Task: estimate the PET-OMat-S (machine-learned potential) result for Mo2SnPb3 (No. 42).
Answer: shear sound speed (polycrystalline) 2.119 km/s and Debye temperature (elastic) 247.8 K

Q: What does SG4 give for ScTaO4 (Cmmm)?
A: The shear sound speed (polycrystalline) is 3.736 km/s and the Debye temperature (elastic) is 544.8 K.

Q: What does r²SCAN give for Al4As3Bi (No. 38)?
A: The shear sound speed (polycrystalline) is 2.933 km/s and the Debye temperature (elastic) is 331.7 K.

Q: What does PET-OMat-S (machine-learned potential) give for MgCd4Te2S3 (Cm)?
A: The shear sound speed (polycrystalline) is 1.842 km/s and the Debye temperature (elastic) is 199.7 K.

Q: What does PET-OMat-S (machine-learned potential) give for HfTaW4C4 (No. 10)?
A: The shear sound speed (polycrystalline) is 2.578 km/s and the Debye temperature (elastic) is 373.4 K.

Q: What does GGA-PBEsol give for Mg2As2S4BrCl (No. 8)?
A: The shear sound speed (polycrystalline) is 2.595 km/s and the Debye temperature (elastic) is 309.1 K.

Task: estimate the GGA-PBEsol result for ordered MgS0.4Se0.6 (No. 44).
Answer: shear sound speed (polycrystalline) 2.385 km/s and Debye temperature (elastic) 274.5 K

Q: What does Stillinger-Weber (force field) give for ordered HgTe0.75Se0.25 (No. 215)?
A: The shear sound speed (polycrystalline) is 1.368 km/s and the Debye temperature (elastic) is 143.8 K.